crystal, symmetry, theory, band gap pressure coefficient [meV/GPa], theoretical hydrostatic deformation potential of the gap (dE_g/dlnV) [eV], theoretical change in the smallest direct energy gap per unit volumetric strain [eV], bulk modulus [GPa]
rhombohedral HfCaN₂, R-3m, DFT-r2SCAN, -10.5, 1.91, 2.11, 181
Rb3PaSn2S6, C2/m, r2SCAN+rVV10, -38.0, 1.58, 1.41, 41.5